Computed values

rearranged form of α-cristobalite SiO2(101) with NH2, recoil ejection of Si(NH2) from the surface, kick along the outward normal to the group Si(NH2) as a whole, which has 3 Si-O bonds to the surface and whose Si lies 2.35 Å below the highest atom, 1.63 nm² cell at 0 K | r²SCAN molecular dynamics (remark: not checked against measurements) | estimated outward kinetic energy E_k retained by Si(NH₂) after ejection by a recoil of 25.7 eV: 3.23 eV | estimated outward kinetic energy E_k retained by Si(NH₂) after ejection by a recoil of 27.97 eV: 7.03 eV